HSE06 hybrid DFT predicts that Be2Pb2AsP3 in C2 has a calculated minimum direct energy gap of 0.71 eV and a calculated band gap with SOC of 0.52 eV.
r2SCAN meta-GGA gives the (113) surface of CaCu6Ge2 in Cmcm a surface energy of 1.12 J/m^2.
r2SCAN+rVV10 predicts that monolayer GeH stacked on monolayer PtSe2 has a binding energy per unit area of 8.87 meV/Å², a van der Waals gap of 2.67 Å and an interfacial dipole of -0.0230 eV.
r2SCAN+rVV10 predicts that P6/mmm BaAg5(11-21) on F-43m BeS(110) has a minimum distance across the interface d_min of 2.59 Å and an interfacial dipole of -1.30 eV.